{"formula": "the reaction Ru(C2H5)Cp(CO)2* → Ru(CH3CH)Cp(CO)2* + H* on Ru(10-15) precovered with 8.9 O per nm²", "case": "1.69 nm² cell", "xc": "optB88-vdW//rev-vdW-DF2", "remark": "the same calculation in rev-vdW-DF2 missed its lab check on clean surfaces' barriers; the layer has a lower arrangement that the search missed; the layer rearranges into a higher form than its reference, and a lower one may exist; the search may have missed a lower arrangement of the layer; it binds differently on the clean surface", "TS energy shift, covered minus clean surface, gas-referenced [eV]": 1.45}
{"formula": "interstitial O near the interface of amorphous HfO2 on amorphous In3GaZn2O8", "case": "5.1 Å into the amorphous HfO2 from interface 1, bonded to 3 Hf + 1 O at charge +2, bonded to 3 Hf at charge -2", "xc": "TASK", "remark": "one site in one model; shallow levels aren't counted; includes a wider rearrangement of the stack; the defect moves or rebonds away from this site", "stable charge state q at EF = EV (amorphous In3GaZn2O8) [e]": 0.00, "stable defect charge for the Fermi level at the bottom of the conduction band of amorphous In3GaZn2O8 [e]": -2}
{"formula": "N(CH3)2 transfer from Al(N(CH3)2)3Cl* to the Al-terminated Ni2Al3(10-11) surface to give Al(N(CH3)2)2Cl* and N(CH3)2*", "xc": "harmonic transition-state theory on rev-vdW-DF2", "remark": "this method missed its lab check on barriers", "log₁₀ of the forward rate constant kf (s⁻¹) at 200 °C": 7.9, "log₁₀ of the forward rate constant kf (s⁻¹) at 300 °C": 8.9, "log₁₀ of the forward rate constant kf (s⁻¹) at 400 °C": 9.6, "base-10 logarithm of the per-site reverse rate constant in s⁻¹ at 300 °C and unit coverages": -0.9}
{"formula": "amorphous Ga-Zn oxide (Ga:Zn = 5:1)", "case": "O atom (bonded to 2 Ga and 1 Zn; 3.20 Å from the defect) at an O vacancy (charge 0; the missing O was bonded to 1 Ga and 2 Zn; nearest metals Ga at 1.5 Å, Zn at 1.6 Å, Zn at 2.5 Å, Ga at 3.2 Å and Ga at 3.5 Å)", "xc": "r2SCAN", "remark": "such values missed their lab check; a learned potential made the glass", "¹⁷O QCC (C_Q) [MHz]": 5.75, "quadrupolar asymmetry": 0.74}
{"formula": "transition state of the gas-phase silylation MoO2(acac)2 + SiHCl3 → MoO2(SiCl3)(acac) + Hacac", "case": "singlet path; Hacac: acetylacetone (enol), acac: acetylacetonate", "xc": "ωB97X-D3(BJ)", "magnitude of ν_imag [cm-1]": 1461, "bond length d_Mo–H of the additional bond between the two reacting species [angstrom]": 2.16, "Mo–H Mayer BO (additional inter-reactant bond)": 0.19, "sum of Hirshfeld charges on the atoms of the first reactant [e]": 0.11}
{"formula": "hydroxylated m-HfO2(001) with 7.6 bridging OH/nm²", "case": "band of the O-H stretch of OH bonded to two Hf (4 modes per cell), in-plane cell area of 1.1 nm²", "xc": "HSE06-D3(BJ)", "remark": "such values missed their lab check in r2SCAN+rVV10", "intensity-weighted band center in the harmonic approximation [cm-1]": 3884}
{"formula": "amorphous In-Ga-Zn oxide (In:Ga:Zn = 1:1:2)", "case": "Ga atom (bonded to 4 O; 3.29 Å from the defect) at an O vacancy holding one H (charge -1; as H on metal; the missing O was bonded to 1 Ga and 2 Zn; nearest metals Zn at 1.6 Å, Ga at 1.7 Å, Zn at 2.1 Å, Zn at 3.2 Å and Ga at 3.3 Å)", "xc": "r2SCAN", "remark": "not checked against measurements; a learned potential made the glass; it may ionize in a larger cell; metals trap two of the electrons, and in HSE06 such forms are almost never as stable as charge +1; without the cell's charged background, about 0.2 eV higher per unit of positive charge; with the core hole its sign may differ", "initial-state Ga 1s core-level shift (CLS) from the mean Ga binding energy in the defect-free film [eV]": -0.01, "initial-state contribution to the Ga 1s binding energy shift, referenced to the same atom with no defect present [eV]": -0.10}
{"formula": "polar Pca2₁ phase of HfO2 with 6.25 cat.% Y and 6.25 cat.% Ta", "case": "(001) film, -2% biaxial strain, Hf28Y2Ta2O64 SQS cell, homogeneous polarization switching via the tetragonal phase", "xc": "r2SCAN+rVV10", "remark": "this method missed its lab check; real films switch at far lower fields", "intrinsic coercive field from max. dE/dP along the path, forward switching [MV/cm]": 16.6, "Ec (intrinsic, max. path slope, backward) [MV/cm]": 18.8}